{"compound": "aluminium nitride (AlN)", "system": "pair made of a vacant Al site and a Sc-on-Al substitution, charge -2, spin 1/2, about C1 symmetry, nucleus: Al with 4 N at 1.87 to 1.90 Å, 1.87 Å from the atom with the most spin, the higher in isotropic coupling's size of 2 such", "method": "hybrid DFT (HSE06)", "²⁷Al C_Q [MHz]": 3.87, "EFG asymmetry parameter η": 0.79, "net unpaired spin inside the atomic Voronoi polyhedron [electrons]": 0.001, "integrated s spin density inside the atomic PAW sphere [electrons]": -0.003, "spin-up minus spin-down p occupation in the atom's PAW sphere [electrons]": -0.005, "N_d↑ − N_d↓ in the atom's PAW sphere [electrons]": 0.005}